Calculated properties

Crystal & Space group & Case & Theory & Remark & Surface energy [J/m2] \\
\hline
CdGePAs & Cc & (010) surface, 8.2 Å film & DFT-HSE06 & - & 0.6 \\
(100) tetragonal Cs$_{2}$TiBr$_{5}$I surface & No. 107 & 15.3 Å film & vdW-DF3-opt2 & doubtful: it includes the strain energy of another functional's geometry & 0.2 \\
(100) monoclinic BaCuBSe$_{3}$ surface & No. 12 & 5.1 Å film & DFT-r2SCAN & - & 0.4 \\
(001) monoclinic Y$_{2}$NiSi$_{2}$ surface & No. 12 & 8.8 Å film & SevenNet-l3i5 (machine-learned potential) & - & 1.2 \\
K6AsBi & P-6m2 & (11-20) surface, 14.9 Å film & WC & doubtful: it includes the strain energy of another functional's geometry & 0.3 \\
Mg2Sc6N & Fm-3m & (111) surface, 10.4 Å film & MACE-MPA-0 (machine-learned potential) & - & 1.1 \\
(010) orthorhombic RhPd$_{5}$ surface & No. 65 & 5.8 Å film & WC & doubtful: it includes the strain energy of another functional's geometry & 1.9 \\
(100) orthorhombic Mn$_{2}$Co$_{3}$Al surface & No. 65 & 7.9 Å film & DFT-PBEsol & - & 2.8 \\
AlBiS2 & P2/c & (001) surface, 11.8 Å film & WC & doubtful: it includes the strain energy of another functional's geometry & 0.5 \\
(10$\bar{1}$0) trigonal CsVMo$_{2}$O$_{8}$ surface & No. 164 & 4.9 Å film & SevenNet-l3i5 (machine-learned potential) & - & 1.1 \\
NbPd4 & I4/m & (100) surface, 12.5 Å film & DFT (LDA) & doubtful: it includes the strain energy of another functional's geometry & 2.5 \\
YAlO3 & Pmc21 & (110) surface, 11.8 Å film & N12 & doubtful: it includes the strain energy of another functional's geometry & 1.4 \\
(001) tetragonal Sc$_{2}$TiMnSi$_{2}$ surface & No. 115 & 21.1 Å film & DFT-PBEsol & - & 1.2 \\
(110) cubic ScRu$_{2}$Bi surface & No. 225 & 4.5 Å film & DFT-PBEsol & - & 1.5 \\
(11$\bar{2}$0) rhombohedral MgHfAs$_{2}$ surface & No. 160 & 5.7 Å film & DFT-HSE06 & doubtful: it includes the strain energy of another functional's geometry & 1.1 \\
(10$\bar{1}$1) trigonal BaZn$_{2}$Bi$_{2}$ surface & No. 164 & 7.2 Å film & DFT-PBEsol & - & 0.3 \\
Co4Pt4Ni & I4/mmm & (110) surface, 11.2 Å film & DFT-HSE06 & doubtful: it includes the strain energy of another functional's geometry & 1.2 \\
Mg3N2 & P63/mmc & (10-10) surface, 12.0 Å film & LAK & doubtful: it includes the strain energy of another functional's geometry & 1.4 \\
(100) orthorhombic Au$_{2}$Ag surface & No. 63 & 10.2 Å film & PET-OMAD-S (machine-learned potential) & - & 1.2 \\
(110) B2 ScIr surface & - & 13.5 Å film & rVV10 & doubtful: it includes the strain energy of another functional's geometry & 2.0 \\
(100) tetragonal HfPt$_{7}$ surface & No. 139 & 9.9 Å film & r2SCAN+SOC & doubtful: it includes the strain energy of another functional's geometry & 2.2 \\
(010) monoclinic InGa$_{3}$AsSb$_{3}$ surface & No. 8 & 5.5 Å film & DFT-HSE06 & doubtful: it includes the strain energy of another functional's geometry & 0.2 \\
(110) monoclinic Nb$_{10}$C$_{7}$ surface & No. 12 & 9.7 Å film & DFT-HSE06 & doubtful: it includes the strain energy of another functional's geometry & 3.8 \\
(10$\bar{1}$0) hexagonal Zn$_{3}$S$_{2}$Te surface & No. 186 & 10.3 Å film & optPBE-vdW & doubtful: it includes the strain energy of another functional's geometry & 0.6 \\
(110) cubic NiCuAl$_{2}$ surface & No. 225 & 6.2 Å film & DFT-HSE06 & doubtful: it includes the strain energy of another functional's geometry & 1.4 \\
(010) triclinic Ti$_{2}$Ta$_{4}$Nb surface & No. 2 & 18.3 Å film & DFT-HSE06 & doubtful: it includes the strain energy of another functional's geometry & 2.6 \\
(11$\bar{2}$0) hexagonal Ca$_{2}$AgAuAs$_{2}$ surface & No. 187 & 4.4 Å film & DFT-PBEsol & - & 0.9 \\
HfZrN2 & P63/mmc & (11-20) surface, 7.9 Å film & DFT-HSE06 & doubtful: it includes the strain energy of another functional's geometry & 2.7 \\
(11$\bar{2}$0) rhombohedral NiAgCu$_{4}$Al$_{2}$ surface & No. 160 & 6.2 Å film & DFT-r2SCAN & - & 1.5 \\
HgZn2Se2Te & P3m1 & (11-20) surface, 6.3 Å film & MACE-MPA-0 (machine-learned potential) & - & 0.2 \\
(111) cubic Cr$_{2}$Pt$_{6}$B surface & No. 225 & 4.6 Å film & DFT-r2SCAN & - & 1.7 \\
(010) orthorhombic Mg$_{2}$Rh$_{3}$Si surface & No. 65 & 19.0 Å film & optB88-vdW & doubtful: it includes the strain energy of another functional's geometry & 1.8 \\